Crystal & Space group & Theory & Hydrostatic piezoelectric coefficient [pC/N] & Least principal strain coefficient in a field along the polar axis [pC/N] & Largest piezoelectric shear coefficient [pC/N] & Largest coupling of a shear thickness vibration [%] \\
\hline
Li2CsCl3 & Imm2 & DFT (r2SCAN) & 15.3 & -24.0 & 52.4 & 18.6 \\
Ba2HfWO7 & Ama2 & r2SCAN+rVV10 & 4.9 & -2.8 & 9.2 & 3.1 \\